Calculated properties

LuSc$_{3}$Ga$_{2}$Al$_{2}$O$_{12}$ in R3, rhombohedral | PBEsol (remark: doubtful: it includes the strain energy of another functional's geometry) | E$_{mix}$ (ref. Lu$_{2}$GaAlO$_{6}$ and Sc$_{2}$GaAlO$_{6}$, both R3): 2.096 meV per atom